Simulation summary

According to PBEsol, trigonal AuCu2Sn2 [P3m1, no. 156] (P = 3 GPa) has a lowest optical phonon at the zone centre (negative if imaginary) of 49.91 cm⁻¹. At the MACE-MPA-0 (machine-learned potential) level, cubic CaGaScZn [F-43m, no. 216] shows a lowest optical phonon at the zone centre (negative if imaginary) of 88.10 cm⁻¹. According to PET-OMAD-S+D3(BJ) (machine-learned potential), rhombohedral In2S3Sb2Se3 [R3m, no. 160] has a lowest optical phonon at the zone centre (negative if imaginary) of 29.72 cm⁻¹. At the GFN1-xTB (tight binding) level, tetragonal Ag2I4Te [I4/m, no. 87] (biaxial ε∥ = +1.6%, (100) plane) shows a lowest optical phonon at the zone centre (negative if imaginary) of 37.03 cm⁻¹. At the PET-OMAD-S (machine-learned potential) level, monoclinic GeSiTa2 [P2/m, no. 10] shows a lowest optical phonon at the zone centre (negative if imaginary) of -81.84 cm⁻¹. According to SevenNet-0+D3(BJ) (machine-learned potential), rhombohedral Cs3LiRb2Sb2 [R-3m, no. 166] has a lowest optical phonon at the zone centre (negative if imaginary) of 23.09 cm⁻¹. At the PBEsol level, CuAu-type copper indium sulfide (biaxial ε∥ = +1%, (001) plane) shows a lowest optical phonon at the zone centre (negative if imaginary) of 65.44 cm⁻¹. According to r2SCAN, ferroelectric sodium nitrite has a lowest optical phonon at the zone centre (negative if imaginary) of 139.3 cm⁻¹. According to PBEsol, In2GaN3 [P-3m1] (at 20 GPa) has a lowest optical phonon at the zone centre (negative if imaginary) of 128.0 cm⁻¹, a mean lattice thermal conductivity at 300 K of 14.96 W/(m K), a lattice thermal conductivity across the c axis at 300 K of 13.90 W/(m K), a lattice thermal conductivity along the c axis at 300 K of 17.07 W/(m K) and a mean lattice thermal conductivity at 300 K with a single isotope of each element of 15.02 W/(m K). According to HSE06, orthorhombic Al4CuIr2Ni [C222, no. 21] has a lowest optical phonon at the zone centre (negative if imaginary) of 104.8 cm⁻¹. At the PBEsol level, InGa2AlO6 [R-3] (at 10 GPa) shows a lowest optical phonon at the zone centre (negative if imaginary) of 117.5 cm⁻¹, a mean lattice thermal conductivity at 300 K of 8.979 W/(m K), a lattice thermal conductivity across the c axis at 300 K of 9.542 W/(m K) and a mean lattice thermal conductivity at 300 K with a single isotope of each element of 8.999 W/(m K). At the r2SCAN level, rhombohedral F6TaTl [R-3m, no. 166] (remark: doubtful: two programs disagree under PBEsol) shows a lowest optical phonon at the zone centre (negative if imaginary) of -45.16 cm⁻¹.